Calculated properties

Compound & Space group & Theory & Shear modulus [GPa] & Young's modulus [GPa] \\
\hline
La3Ru2P2O4 & I4/mmm, No. 139 & r²SCAN & 41 & 104 \\
MgZnSc6Ti8N16 & Pmm2 & r²SCAN & 179 & 433 \\
Ti5Al8B26 & P6/mmm, No. 191 & r²SCAN & 146 & 357 \\
alpha-manganese sulfide & - & r²SCAN+rVV10 & 49 & 124 \\
AlTi4N5 & R-3m, No. 166 & DFT-LDA & 209 & 512 \\
ScHf7Os8 & P4/mmm, No. 123 & r²SCAN & 126 & 319 \\
Zr2TiB6 & Pbam, No. 55 & r²SCAN & 222 & 507 \\
MnCoP4 & P21212, No. 18 & r²SCAN & 155 & 361 \\